First-principles data

Formula	System	Method	Remark	Result
clean Si(001)-2×1	reaction SiH2Cl2(g) → SiHCl2* + H* (dissociative adsorption; SiHCl2 goes to the Ge atom and H to the Si atom) at neighbouring atoms of two dimers in one row (bare Si and bare Ge), 2.36 nm² cell	r2SCAN+rVV10	not checked against measurements	adsorption energy before reaction (negative if bound) -0.45 eV
NH2/OH/NH-terminated a-Si2N2O (1.7, 3.4 and 3.4 groups/nm², respectively)	etch step (*NH)2(*O)SiF + HF(g) → (*NH)2SiF2 + *OH (HF breaking the Si-O back bond), before its 1.64 Å bond breaks, the reacting Si has bonded neighbors F at 1.59 Å, O at 1.64 Å and N at 1.69 and 1.71 Å, simulation cell area 1.18 nm²	rev-vdW-DF2//r2SCAN+rVV10	not checked against measurements; one patch of a glass that a learned potential made; one site of one small amorphous model; the surface is metastable, as it has a lower form	adsorption energy before reaction (negative if bound) -0.42 eV; reaction energy (from the separated reactants to the product, at the best site found) -0.74 eV
silanol-terminated SiO2(101) in the α-cristobalite structure, α_OH = 4.9 OH/nm² (single silanols only)	reaction O-Mg(C5H5)* + H2O → O-Mg(OH)* + CpH (co-reactant's ligand exchange; following O-H* + MgCp2 → O-Mg(C5H5)* + CpH; the grafted Mg is bonded to one O and one OH of the surface), A = 1.63 nm² per surface cell	ωB97M-V//r2SCAN+rVV10	not checked against measurements	adsorption energy before reaction (negative if bound) -0.99 eV; reaction energy (from the separated reactants to the separated products) -0.06 eV; reaction energy (from the separated reactants to the adsorbed products, before desorption) -0.75 eV; desorption energy of the gaseous product 0.69 eV
hydrogen-covered silicon (110) surface	reaction GeH3(g) + H* → GeH4(g) (abstraction by a radical) at a surface Si atom, A = 1.25 nm² per surface cell	HSE06-D3(BJ)//r2SCAN+rVV10 with a ωB97M-V cluster correction	not checked against measurements	adsorption energy before reaction (negative if bound) -0.22 eV; reaction energy (from the separated reactants to the separated products) -0.19 eV; reaction energy (from the separated reactants to the adsorbed products, before desorption) -0.41 eV; desorption energy of the gaseous product 0.21 eV